Calculated properties

Task: estimate the HSE06+D3(BJ) result for Bi2AlGa (P63mc, No. 186) (remark: doubtful).
Answer: density of states within about 0.2 eV of the Fermi level 0.311 states/eV per atom

Q: What does DFT (r2SCAN) give for Sn2TiO6 (P-31m, No. 162)?
A: The density is 6.213 g/cm³, the mean distance to the nearest neighbour is 2.016 Å, the lattice constant a is 5.194 Å, the lattice constant c is 4.362 Å and the mean distance from the Ti site to its 6 nearest neighbours is 2.000 Å.